Task: estimate the r2SCAN result for monoclinic K3NaZn2Sn2 (Pm).
Answer: lattice parameter a 6.502 angstrom, b-axis lattice constant 6.070 angstrom and cell parameter along the c axis 6.975 angstrom

Q: What does r2SCAN give for a B_Ga center (site 4 of 6) in monoclinic Ga6N3P2As (Pm) (1 of 12 replaced)?
A: The lattice parameter a is 6.031 angstrom, the b-axis lattice constant is 3.511 angstrom, the cell parameter along the c axis is 8.535 angstrom, the average distance from the impurity site to its closest neighbour is 1.610 angstrom and the change in average atomic volume is -3.765 %.

Task: estimate the r2SCAN result for tetragonal Ti2Pt2Cu2InAl (P-4m2).
Answer: lattice parameter a 4.337 angstrom and cell parameter along the c axis 6.397 angstrom

Task: estimate the r2SCAN result for rhombohedral Ba2SrRuO6 (R-3) (remark: not the ground state).
Answer: lattice parameter a 6.092 angstrom and cell parameter along the c axis 14.51 angstrom